First-principles data

Calculations on triclinic Nb2Te4O13 (P-1, No. 2) with r2SCAN shifted to the HSE06 gap yield a zero-frequency electronic refractive index of 2.16, a high-frequency relative permittivity of 4.67, a n(589 nm) of 2.24, a long-wavelength Δn of 0.173, an optical anisotropy Δn (589 nm) of 0.193 and an Abbe number of 21.

With r2SCAN shifted to the HSE06 gap, we obtain for cubic LaCu4In intermetallic (F-43m, No. 216) a zero-frequency electronic refractive index of 6.53, a high-frequency relative permittivity of 42.7, a n(589 nm) of 3.64, a direct-transition absorption onset at α = 1 × 10⁴ cm⁻¹ of 0.65 eV, a calculated excess of the optical onset over the energy gap of 0.32 eV and a direct-transition absorption onset at α = 10 × 10⁴ cm⁻¹ of 0.88 eV.